When Re3Ta5 (P4/mmm) is calculated with r²SCAN, the density is 18.28 g/cm^3, the E_compound − E_competing phases is 1 meV atom⁻¹, the cohesive energy Ec is 8.24 eV per atom and the total density of states (TDOS) at EF is 0.27 per eV per atom. When SnZnCu2SeS3 (Cm) is calculated with HSE, the mean atomic volume is 21.0 A^3/atom. We ran Boltzmann equation in r2SCAN+rVV10 on Mg3Al2Se6 (R-3m) (temperature: 300) and found that its average lattice thermal conductivity at room temperature from the Boltzmann transport equation with r2SCAN is 4.97 W/(m·K), its mean relative phonon linewidth at room temperature (BTE, r2SCAN) is 2.04 % and its relative coherence contribution to the lattice thermal conductivity at room temperature (BTE, r2SCAN) is 3.40 %. When IrAg2O4 (C2/m) is calculated with r²SCAN (remark: the magnetic order is undecided), the largest atom-resolved magnetic moment is 0.32 μ_B, the saturation magnetisation μ_0M_s is 0.11 T, the absolute DOS spin polarization at EF is 57 % and the E(lowest non-FM order) − E(FM) is 2 meV per magnetic atom. When TiCa2O4 (P4122) is calculated with r²SCAN, the total magnetic moment per atom is 0.00 μB per atom. When Ba3ZnO4 (Pnma) is calculated with r²SCAN, the total magnetic moment per atom is 0.00 μB per atom. When BaCuSiTe3 (Pc) (temperature: 300) is calculated with HSE, the lattice thermal conductivity along the most conductive direction at room temperature from the Boltzmann transport equation with HSE06 is 0.31 W/(m·K), the mean lattice contribution to the thermal conductivity at room temperature with all elements monoisotopic (Boltzmann equation, HSE06) is 0.29 W/(m·K), the Γ_4ph/Γ_total of heat-carrying modes (300 K, BTE, HSE06) is 18.0 %, the cutoff MFP giving half of the total lattice thermal conductivity at room temperature by the BTE with the HSE06 hybrid functional is 13.3 nm, the phonon thermal conductivity along a at room temperature from the BTE with HSE06 force constants is 0.31 W/(m·K) and the κ_lat along the b axis at room temperature from the phonon Boltzmann equation in HSE06 is 0.28 W/(m·K). When Sn2SeS (Pmc21) is calculated with perturbation theory (r2SCAN), the high-frequency dielectric constant used as input to AMSET is 13.9. When Cu3SbSe4 (I-42m) is calculated with r2SCAN, intrinsic part, bands filled at 300 K, the collinear spin Hall conductivity from r2SCAN with spins parallel to the spin current is 25 ħ/e S/cm and the r2SCAN SHC is 9 ħ/e S/cm. We ran r²SCAN on MgSc2N (P63/mmc) and found that its mean atomic volume is 17.8 A^3/atom. When orthorhombic Mo3In2O12 is calculated with PBE0, the formation energy is -1.91 eV per atom. We ran PBEsol, with the gap widened to HSE06's on LiNbO3-type ZnGeO3 (R3c) and found that its ion-clamped dielectric constant (Eg increased to the HSE06 value) is 4.2 and its ε_static (Eg widened to the HSE06 value) is 19.2. As measured, As2S3 (amorphous) has an optical gap of 2.5 eV (absorption energy). When anorpiment (As2S3) is calculated with r2SCAN+rVV10, the theoretical band-gap energy is 2.02 eV. We ran Boltzmann equation in r2SCAN+rVV10 on Sn2BeMgP4 (I-4) and found that its relative coherence contribution to the lattice thermal conductivity at room temperature (BTE, r2SCAN) is 0.26 %, its anisotropy factor κ_lat(max)/κ_lat(min) at room temperature from the BTE with the r2SCAN meta-GGA is 1.05, its smallest eigenvalue of the κL tensor at room temperature (r2SCAN-BTE) is 19.61 W/(m·K), its mean relative phonon linewidth at room temperature (BTE, r2SCAN) is 0.48 % and its average lattice thermal conductivity at room temperature from the Boltzmann transport equation with r2SCAN is 20.25 W/(m·K). We ran HSE on MgHgZn2S4 (I-42m) and found that its formation energy is -0.93 eV per atom. When Chevrel-phase Mo3Se4 is calculated with G0W0 from r2SCAN, the G0W0 quasiparticle lifetime of electrons 2 eV above the Fermi level is 7.5 fs, the mean free path for inelastic scattering of 2 eV electrons at the G0W0 level is 1.1 nm, the mean free path for inelastic scattering of 5 eV electrons at the G0W0 level is 0.3 nm, the G0W0 hole lifetime at 2 eV is 2.8 fs and the G0W0 hole inelastic mean free path at 2 eV is 0.48 nm. We ran r2SCAN+rVV10 on SnSrGeO5 (P-1) and found that its G is 49 GPa and its Young's modulus (Y) is 127 GPa. We ran r2SCAN+rVV10 on LiSi2N3 (Cmc21) and found that its density is 3.02 g/cm^3, its E_compound − E_competing phases is -110 meV atom⁻¹ and its cohesive energy Ec is 5.65 eV per atom. When CdCu2GeTe2S2 (100) (C2) is calculated with r²SCAN, the E_vac − E_VBM is 4.90 eV. When TiMoP3O12 (Cc) is calculated with r²SCAN, the mean atomic volume is 13.7 A^3/atom. We ran derived from AMSET without the carriers' screening of phonons (r2SCAN's bands fitted to HSE06's, with spin-orbit coupling), and from the phonons' Boltzmann equation (r2SCAN+rVV10) on OsSbTe (P21/c) and found that its n-type zT_max at 600 K with κ_lat extrapolated from 300 K is 0.119. We ran r²SCAN on In4Ca3O9 (Cmm2) and found that its mean atomic volume is 15.5 A^3/atom. When BiYCaSrO6 (P21) is calculated with r²SCAN, the density is 6.05 g/cm^3, the E_compound − E_competing phases is 3 meV atom⁻¹ and the cohesive energy Ec is 5.40 eV per atom. We ran an optimally tuned hybrid (PBE-based) on Mg2Si5N8 (Cc) and found that its theoretical difference between the minimum direct gap and the fundamental gap with the optimally tuned hybrid functional is 0.09 eV, its optimally tuned short-range exact-exchange fraction is 29.4 % and its quadratic spread of the Wannier function used to tune the functional is 1.32 Å².